First-principles data

According to HSE06 ΔSCF on r2SCAN geometries, an In atom (neighbours O at 2.11, 2.15, 2.17, 2.20, 2.32 and 2.32 Å; nearest metal Zn at 3.11 Å) in amorphous In-Ga-Zn-O (In:Ga:Zn = 1:1:2) (melt-quench model no. 4, without defects) (remark: not checked against measurements; a learned potential made the glass) has a core-level In 3d binding-energy shift (relative to its element's mean in the defect-free film) of -0.02 eV. According to HSE06 on r2SCAN geometries, an O atom (bonded to 2 In and 1 Ga at 1.85 to 2.15 Å) in amorphous In-Ga-Zn-O (In:Ga:Zn = 2:1:1) (melt-quench model no. 1, without defects) (remark: such values missed their lab check; a learned potential made the glass) has a quadrupole coupling C_Q of ¹⁷O of 4.70 MHz.